At the transition-state theory on r²SCAN+rVV10 level, the reaction Mo(MeCp)(CO)2(NO) → Mo(MeCp)(CO)(NO)* + CO (Mo(MeCp)(CO)2(NO) = dicarbonyl(methylcyclopentadienyl)(nitrosyl)molybdenum) at a full inhibitor layer of acetic acid (bound by AcOH + OH* → C2H3O2* + H2O; 3.4 per nm²), less one molecule per cell, on amorphous SiO2 surface with an OH density of 4.1 nm⁻² (in-plane cell area 1.45 nm², pressure of the gas 10 Pa) (remark: not checked against measurements; an unconfirmed saddle; one patch of a glass that a learned potential made; the slab has a lower form; with estimated vibrations) shows a log₁₀ of the Arrhenius prefactor for the surface reaction starting from the adsorbed state, in s⁻¹, at 250 °C of 12.0 and a log10 of the rate constant from the adsorbed state in s⁻¹ at 250 °C of -5.7.
At the r²SCAN+rVV10 level, bis(2,4-dimethylpentadienyl)ruthenium adsorbed on amorphous Al2O3 surface with an OH density of 7.2 nm⁻² (2.22 nm² of surface per supercell) (remark: one patch of a glass that a learned potential made; the slab has a lower form) shows a minimum Ru(molecule)–H(surface) distance of 2.70 angstrom and a net charge of the adsorbed molecule by Bader charge analysis of 0.04 e.
According to rev-vdW-DF2//r²SCAN+rVV10, the reaction [C3H4F3S]* + HfCl4 → Cl* + [C3H4F3S]HfCl3 at a full inhibitor layer of CF3C2H4SH (bound by CF3C2H4SH → C3H4SF3* + ½ H2; 6.1 per nm²) on bare Cu(111) (1.48 nm² cell) (remark: not checked against measurements; a higher saddle may lie on the way; a surface atom is drawn up, over an unknown barrier; an inhibitor lifts off the surface, over an unknown barrier; from a constrained structure, not a true saddle; the products lie above the transition state) has an apparent activation energy relative to the separated reactants of 2.06 eV.
According to transition-state theory on HSE06-D3(BJ)//r²SCAN+rVV10, the reaction [C8H17S]* + HfCp(NMe2)3 → NMe2* + [C8H17S]Hf(C5H5)(NMe2)2 (HfCp(NMe2)3 = (cyclopentadienyl)tris(dimethylamido)hafnium) at a full inhibitor layer of 1-octanethiol (bound by OctSH + OH* → C8H17S* + H2O; 4.2 per nm²) on amorphous HfO2 surface with an OH density of 6.7 nm⁻² (in-plane cell area 1.19 nm², pressure of the gas 10 Pa) (remark: not checked against measurements; from a constrained structure, not a true saddle; one patch of a glass that a learned potential made; the final products' energy is unknown; with estimated vibrations) has a log10 of the net rate per site in s⁻¹ at 150 °C, for this reaction in the absence of competing ones of -50.7, a log10 of the net rate per site in s⁻¹ at 250 °C, for this reaction in the absence of competing ones of -42.4 and a log10 of the net rate per site in s⁻¹ at 350 °C, for this reaction in the absence of competing ones of -36.7.
According to rev-vdW-DF2//r²SCAN+rVV10, the reaction Mo(NMe2)4 → Mo(NMe2)3* + NMe2* (Mo(NMe2)4 = tetrakis(dimethylamido)molybdenum) at a full inhibitor layer of butanethiol (bound by BuSH → C4H9S* + ½ H2; 6.1 per nm²) on W(110) (clean surface) (1.48 nm² of surface per supercell) (remark: not checked against measurements; a surface atom is drawn up, over an unknown barrier; from a constrained structure, not a true saddle) has an apparent activation energy relative to the separated reactants of 8.74 eV, an activation energy Ea referenced to the adsorbed state of 9.13 eV and a transition-state destabilization by the inhibitor (positive if raised), inhibited minus uninhibited surface at their respective best sites of 12.98 eV.
At the transition-state theory on optB88-vdW//r²SCAN+rVV10 level, the reaction MoOCl4 → MoOCl3* + Cl* (opening one of the surface's Si-Ge bonds) on Si0.5Ge0.5(100):OH,H with OH on Si and H on Ge in each dimer, alternating sides along the row (in-plane cell area 1.22 nm², pressure of the gas 10 Pa) (remark: r2SCAN+rVV10 missed its lab check on sticking probabilities; a lower path may exist; an electron probably moves on adsorption; one random arrangement of the alloy; the saddle covers only part of the step; the saddle may be that of another motion; with estimated vibrations) shows a log10 of the rate constant from the adsorbed state in s⁻¹ at 250 °C of -1.3.
At the r²SCAN+rVV10 level, HfCl4 adsorbed on a full inhibitor layer of 1-octanethiol (bound by OctSH → C8H17S* + ½ H2; 5.7 per nm²), less one molecule per cell, on bare Ru(0001) (1.57 nm² cell) (remark: not checked against measurements; it binds more strongly between the inhibitors; the reference layer relaxed to a lower form) shows a molecular adsorption energy (negative if bound) of -0.35 eV.
At the transition-state theory on rev-vdW-DF2//r²SCAN+rVV10 level, the reaction MoCl5 → MoCl4* + Cl* at a full inhibitor layer of benzaldehyde (bound by benzaldehyde → benzaldehyde*; 2.2 per nm²), less one molecule per cell, on clean TiN (100) facet (in-plane cell area 1.78 nm², pressure of the gas 10 Pa) (remark: not checked against measurements; an unconfirmed saddle; its electronic state is in doubt; other bonds change too; the inhibitors move aside, over an unknown barrier; the product can fall back, so it assumes a further step that takes 1 s; with estimated vibrations) shows a log10 of the net rate per site in s⁻¹ at 250 °C, for this reaction in the absence of competing ones of 0.4, a log10 of the net rate per site in s⁻¹ at 400 °C, for this reaction in the absence of competing ones of 0.4 and a log10 of the net rate per site in s⁻¹ at 550 °C, for this reaction in the absence of competing ones of 0.4.
According to r²SCAN+rVV10, the reaction [C4H9S]* + Ru(EtCp)2 → EtCp* + [C4H9S]Ru(EtCp) (Ru(EtCp)2 = bis(ethylcyclopentadienyl)ruthenium) at a full inhibitor layer of butanethiol (bound by BuSH + OH* → C4H9S* + H2O; 5.8 per nm²) on hydroxylated hexagonal La2O3(0001) (10.0 OH/nm²) (1.20 nm² of surface per supercell) (remark: not checked against measurements; from a constrained structure, not a true saddle; the slab has a lower form; the surface has many forms, and lower ones may exist) has an apparent activation energy relative to the separated reactants of 10.01 eV.
At the transition-state theory on rev-vdW-DF2//r²SCAN+rVV10 level, tricarbonyl(trimethylenemethane)ruthenium adsorbed on a full inhibitor layer of 3-hexyne (bound by hexyne → C6H9* + ½ H2; 3.0 per nm²) on Pt(111) (clean surface) (in-plane cell area 1.67 nm², pressure of the gas 10 Pa) (remark: not checked against measurements; with estimated vibrations) shows a log10 θ_mol,eq (fractional, non-reactive) at 250 °C of -9.2.
According to rev-vdW-DF2//r²SCAN+rVV10, the reaction [C5H4N]H* + HfCl4 → [C5H4N]HfCl3* + HCl at a full inhibitor layer of pyridine (bound by pyridine → C5H4N* + H*; 2.0 per nm²), less one molecule per cell, on amorphous MoO3 with 4.1 OH/nm² (model of the native oxide on Mo) (1.46 nm² of surface per supercell) (remark: not checked against measurements; one patch of a glass that a learned potential made) has a reaction energy before product desorption, relative to the separated reactants of 0.48 eV.
According to rev-vdW-DF2//r²SCAN+rVV10, the reaction AlMe2(OiPr) → C5H12AlO* + H* (by C-H scission; AlMe2(OiPr) = isopropoxodimethylaluminium) on non-crystalline RuO2 skin on Ru(0001) carrying 3.8 OH groups per nm² (native oxide of ruthenium, modelled) (1.57 nm² of surface per supercell) (remark: r2SCAN+rVV10 missed its lab check on barriers; a structure isn't fully relaxed; its electronic state is in doubt; one patch of a glass that a learned potential made; other bonds change too; the reference surface relaxed to a lower form) has an apparent activation energy relative to the separated reactants of -0.70 eV.
According to transition-state theory on HSE06-D3(BJ)//r²SCAN+rVV10, the reaction N-H* + Hf(NMe2)4 → N-Hf(NMe2)3* + HNMe2 (Hf(NMe2)4 = tetrakis(dimethylamido)hafnium) at a full inhibitor layer of benzoic acid (bound by PhCOOH + NH2* → C7H5O2* + NH3; 4.3 per nm²) on amorphous Si3N4 film surface with NH2 and NH site densities of 4.3 and 4.3 nm⁻², respectively (in-plane cell area 1.16 nm², pressure of the gas 10 Pa) (remark: not checked against measurements; from a constrained structure, not a true saddle; its edge-sharing tetrahedra may be unusually reactive; one patch of a glass that a learned potential made; the final products' energy is unknown; the slab has a lower form; with estimated vibrations) has a log10 of the net rate per site in s⁻¹ at 150 °C, for this reaction in the absence of competing ones of -99.3, a log10 of the net rate per site in s⁻¹ at 250 °C, for this reaction in the absence of competing ones of -81.6 and a log10 of the net rate per site in s⁻¹ at 350 °C, for this reaction in the absence of competing ones of -69.6.
At the r²SCAN+rVV10 level, (cyclopentadienyl)tris(dimethylamido)hafnium adsorbed on (110)-oriented silicon terminated with one hydrogen per topmost surface atom (1.25 nm² of surface per supercell) shows a minimum H(molecule)–Si(surface) distance of 2.91 angstrom.
At the transition-state theory on r²SCAN+rVV10 level, dimethylbis(methylcyclopentadienyl)hafnium adsorbed on bare Mo(110) (1.12 nm² cell) (remark: the adsorbed molecule has a nearly broken bond) shows an Ea(molecular desorption, 250 °C) in the Arrhenius rate law of 2.64 eV, a log10 A (s⁻¹), molecular desorption, 250 °C of 20.0, a log10 of the rate constant for non-dissociative desorption in s⁻¹ at 150 °C of -11.4, a log10 of the rate constant for non-dissociative desorption in s⁻¹ at 250 °C of -5.4, a log10 of the rate constant for non-dissociative desorption in s⁻¹ at 350 °C of -1.3 and a log10 of the rate constant for non-dissociative desorption in s⁻¹ at 450 °C of 1.6.
At the transition-state theory on r²SCAN+rVV10 (no better than guessing on published processes) level, the initial uptake of Mo(C6H6)2 with no inhibitor on oxidised-Co model wurtzite CoO(0001) with 5.7 bridging OH per nm² relative to amorphous SiO2 with 4.1 OH per nm² (precursor pressure at the surface 10 Pa) (remark: this method missed its lab check on sticking probabilities; first steps on ideal surfaces, not a film's selectivity; one patch of a glass that a learned potential made; the limits are for a further step that takes 1 s or no time; the slab has a lower form; this approach missed its lab check on selectivity; uptake on SiO2 may be too low; uptake on oxidised Co may be too low) shows a lower limit of log10 of the uptake rate on oxidized Co over that on SiO2 at 150 °C of -2.2, a lower limit of log10 of the uptake rate on oxidized Co over that on SiO2 at 250 °C of -1.6, a lower limit of log10 of the uptake rate on oxidized Co over that on SiO2 at 350 °C of -1.3, an upper limit of the base-10 logarithm of the uptake rate on oxidised cobalt relative to SiO2 at 150 °C of 0.8, an upper limit of the base-10 logarithm of the uptake rate on oxidised cobalt relative to SiO2 at 250 °C of 3.4 and an upper limit of the base-10 logarithm of the uptake rate on oxidised cobalt relative to SiO2 at 350 °C of 5.1.